MACE-MPA-0 (machine-learned potential) gives MgHg2Zn4O7 in R3m a compression modulus of 104 GPa.
DFT-PBEsol predicts that Ni6In5Sn in R32 has a compression modulus of 112 GPa.